{"compound": "amorphous Ga-Zn-O with Ga:Zn = 1:1", "system": "Zn atom (bonded to 5 O; to 4 O without the defect; 2.54 Å from the defect) at an O vacancy holding two H (charge +2; as one H on metal and a hydroxyl; the missing O was bonded to 2 Ga and 1 Zn; nearest metals Ga at 1.9 Å, Ga at 1.9 Å, Ga at 3.5 Å, Zn at 3.8 Å and Ga at 3.8 Å)", "method": "LAK on r2SCAN geometries", "remark": "such values missed their lab check; a learned potential made the glass; includes a lasting rearrangement of the glass", "⁶⁷Zn quadrupole coupling C_Q (eQV_zz/h) [MHz]": 21.2}
{"compound": "amorphous In-Zn-O with In:Zn = 1:3", "system": "Zn atom (bonded to 4 O at 1.95 to 1.97 Å), defect-free, quenched sample 6", "method": "LAK on r2SCAN geometries", "remark": "such values missed their lab check; a learned potential made the glass", "⁶⁷Zn quadrupole coupling C_Q (eQV_zz/h) [MHz]": 10.6}
{"compound": "amorphous In-Zn oxide (In:Zn = 1:5)", "system": "Zn atom (bonded to 4 O at 1.86 to 2.04 Å), defect-free, quenched sample 5", "method": "r2SCAN with semicore states", "remark": "such values missed their lab check; a learned potential made the glass", "⁶⁷Zn quadrupole coupling C_Q (eQV_zz/h) [MHz]": -26.3}
{"compound": "amorphous In-Zn-O with In:Zn = 1:2", "system": "Zn atom (bonded to 4 O; 3.34 Å from the defect) at an O vacancy (charge +2; the missing O was bonded to 2 In and 2 Zn; nearest metals Zn at 2.2 Å, In at 2.5 Å, Zn at 2.6 Å, In at 2.6 Å and Zn at 3.3 Å)", "method": "HSE06 on r2SCAN geometries", "remark": "such values missed their lab check; a learned potential made the glass", "⁶⁷Zn quadrupole coupling C_Q (eQV_zz/h) [MHz]": 23.2}
{"compound": "amorphous InGaZnO_x (In/Ga/Zn molar ratio 5/1/6)", "system": "Zn atom (bonded to 4 O at 1.91 to 2.01 Å) (the higher in coupling of 2 such), defect-free, quenched sample 7", "method": "r2SCAN with semicore states", "remark": "such values missed their lab check; a learned potential made the glass", "⁶⁷Zn quadrupole coupling C_Q (eQV_zz/h) [MHz]": 22.3}
{"compound": "amorphous Ga-Zn-O with Ga:Zn = 1:5", "system": "Zn atom (bonded to 4 O; 3.01 Å from the defect) at an O vacancy holding one H (charge -1; as H on metal; the missing O was bonded to 1 Ga and 2 Zn; nearest metals Ga at 1.5 Å, Zn at 1.5 Å, Zn at 1.9 Å, Zn at 3.1 Å and Zn at 3.2 Å)", "method": "r2SCAN meta-GGA", "remark": "such values missed their lab check; a learned potential made the glass; it may ionize in a larger cell; metals trap two of the electrons, and in HSE06 such forms are almost never as stable as charge +1", "⁶⁷Zn quadrupole coupling C_Q (eQV_zz/h) [MHz]": 30.8, "EFG asymmetry parameter η": 0.13}
{"compound": "amorphous InGaZnO_x (In/Ga/Zn molar ratio 1/3/6)", "system": "Zn atom (bonded to 4 O at 1.92 to 2.10 Å), defect-free, quenched sample 8", "method": "LAK on r2SCAN geometries", "remark": "such values missed their lab check; a learned potential made the glass", "⁶⁷Zn quadrupole coupling C_Q (eQV_zz/h) [MHz]": 20.5}
{"compound": "amorphous InGaZnO_x (In/Ga/Zn molar ratio 1/1/4)", "system": "Zn atom (bonded to 4 O; 3.53 Å from the defect) at interstitial H (charge -1; as H on metal; nearest metals Zn at 1.9 Å, In at 1.9 Å, Zn at 2.2 Å, Zn at 2.5 Å and Zn at 3.2 Å)", "method": "r2SCAN meta-GGA", "remark": "such values missed their lab check; a learned potential made the glass; usually not the lowest form at this charge; includes a lasting rearrangement of the glass", "⁶⁷Zn quadrupole coupling C_Q (eQV_zz/h) [MHz]": -25.2, "EFG asymmetry parameter η": 0.84}
{"compound": "amorphous In-Zn-O with In:Zn = 2:1", "system": "Zn atom (bonded to 5 O; 3.85 Å from the defect) at an O vacancy holding one H (charge +1; as H on metal; the missing O was bonded to 4 In; nearest metals In at 1.9 Å, In at 2.1 Å, In at 2.4 Å, In at 2.6 Å and In at 3.3 Å)", "method": "r2SCAN meta-GGA", "remark": "such values missed their lab check; a learned potential made the glass; the sign means little, as η is near 1", "⁶⁷Zn quadrupole coupling C_Q (eQV_zz/h) [MHz]": 18.6, "EFG asymmetry parameter η": 0.95}
{"compound": "a-InGaZnO4 model prepared by cooling at 3 K/ps", "system": "Zn atom (bonded to 4 O; 3.39 Å from the defect) at an O vacancy with one H 2.2 Å away (charge -1; as H on metal; the missing O was bonded to 1 In, 1 Ga and 2 Zn; the metals nearest to the vacant site are Ga at 1.7 Å, Zn at 1.8 Å, Zn at 2.3 Å, In at 2.4 Å and Zn at 2.9 Å)", "method": "LAK on r2SCAN geometries", "remark": "such values missed their lab check; a learned potential made the glass; metals trap two of the electrons, and in HSE06 such forms are almost never as stable as charge +1", "⁶⁷Zn quadrupole coupling C_Q (eQV_zz/h) [MHz]": -24.9}
{"compound": "amorphous In-Ga-Zn oxide (In:Ga:Zn = 3:1:1)", "system": "Zn atom (bonded to 4 O; 3.88 Å from the defect) at an O vacancy (charge 0; the missing O was bonded to 2 In and 1 Ga; nearest metals In at 1.6 Å, Ga at 1.7 Å, In at 2.2 Å, In at 3.1 Å and Zn at 3.5 Å)", "method": "HSE06 on r2SCAN geometries", "remark": "such values missed their lab check; a learned potential made the glass", "⁶⁷Zn quadrupole coupling C_Q (eQV_zz/h) [MHz]": 22.5}
{"compound": "amorphous Ga-Zn-O with Ga:Zn = 1:2", "system": "Zn atom (bonded to 4 O; 3.91 Å from the defect) at interstitial H (charge -1; as H on metal; nearest metals Ga at 1.6 Å, Ga at 2.4 Å, Zn at 3.0 Å, Zn at 3.2 Å and Zn at 3.3 Å)", "method": "HSE06 on r2SCAN geometries", "remark": "such values missed their lab check; a learned potential made the glass; usually not the lowest form at this charge; includes a lasting rearrangement of the glass", "⁶⁷Zn quadrupole coupling C_Q (eQV_zz/h) [MHz]": 19.9}
{"compound": "amorphous InGaZnO_x (In/Ga/Zn molar ratio 2/1/3)", "system": "Zn atom (bonded to 4 O; to 5 O without the defect; 3.57 Å from the defect) at an O vacancy (charge 0; the missing O was bonded to 3 In and 1 Zn; nearest metals Zn at 1.9 Å, In at 1.9 Å, In at 2.1 Å, In at 2.3 Å and Ga at 3.3 Å)", "method": "r2SCAN meta-GGA", "remark": "such values missed their lab check; a learned potential made the glass", "⁶⁷Zn quadrupole coupling C_Q (eQV_zz/h) [MHz]": 12.3, "EFG asymmetry parameter η": 0.46}
{"compound": "amorphous In-Zn-O with In:Zn = 5:1", "system": "Zn atom (bonded to 4 O; 3.61 Å from the defect) at interstitial H (charge -1; as H on metal; nearest metals In at 1.7 Å, In at 1.8 Å, In at 2.7 Å, Zn at 3.4 Å and Zn at 3.6 Å)", "method": "LAK on r2SCAN geometries", "remark": "such values missed their lab check; a learned potential made the glass; usually not the lowest form at this charge", "⁶⁷Zn quadrupole coupling C_Q (eQV_zz/h) [MHz]": 30.7}
{"compound": "amorphous In-Ga-Zn oxide (In:Ga:Zn = 1:1:2)", "system": "Zn atom (bonded to 4 O; 3.85 Å from the defect) at interstitial H (charge -1; as H on metal; nearest metals Zn at 1.6 Å, In at 1.9 Å, Ga at 2.5 Å, Ga at 3.0 Å and Ga at 3.4 Å)", "method": "r2SCAN meta-GGA", "remark": "such values missed their lab check; a learned potential made the glass; usually not the lowest form at this charge; includes a lasting rearrangement of the glass", "⁶⁷Zn quadrupole coupling C_Q (eQV_zz/h) [MHz]": 21.3, "EFG asymmetry parameter η": 0.84}
{"compound": "amorphous InGaZnO_x (In/Ga/Zn molar ratio 1/2/1)", "system": "Zn atom (bonded to 5 O; 3.78 Å from the defect) at an O vacancy holding one H (charge +1; as H on metal; the missing O was bonded to 1 In and 2 Ga; nearest metals Ga at 1.9 Å, In at 2.1 Å, Ga at 2.4 Å, Zn at 2.8 Å and In at 3.6 Å)", "method": "r2SCAN meta-GGA", "remark": "such values missed their lab check; a learned potential made the glass; the sign means little, as η is near 1", "⁶⁷Zn quadrupole coupling C_Q (eQV_zz/h) [MHz]": -10.1, "EFG asymmetry parameter η": 0.99}